Calculated properties

[r2SCAN] amorphous InGaZnO4 of low density (5.24 g/cm³), In atom (bonded to 5 O; 3.28 Å from the defect) at an O vacancy (charge 0; the missing O was bonded to 1 In, 1 Ga and 1 Zn; nearest metals Ga at 1.5 Å, Zn at 1.7 Å, In at 2.3 Å, Zn at 3.0 Å and Zn at 3.2 Å) (remark: not checked against measurements; a learned potential made the glass; the structure isn't a minimum in HSE06; with the core hole its sign may differ): initial-state chemical shift of the In 1s binding energy from its mean in the defect-free film = 0.09 eV, change in the atom's initial-state In 1s binding energy on introducing the defect = -0.11 eV